When orthorhombic Ga3Al3P4Sb2 (space group Pmm2, no. 25) is calculated with DFT (r2SCAN), the atomic volume is 23.0 Å^3/atom.

When orthorhombic CaMgHgF6 (space group Imm2, no. 44) is calculated with hybrid DFT (HSE06), the theoretical minimum direct energy gap is 5.069 eV.

When orthorhombic AgPS (space group Pnma, no. 62) (+2.4% biaxial strain in the (001) plane) is calculated with PET-OMAD-S (machine-learned potential), the atomic volume is 20.4 Å^3/atom.

When tetragonal V4Rh4Zn3In (space group I4mm, no. 107) is calculated with DFT (PBEsol), the DOS within ~0.4 eV of E_F is 0.830 states/eV per atom and the max. Γ phonon freq. (computed cell) is 318.4 1/cm.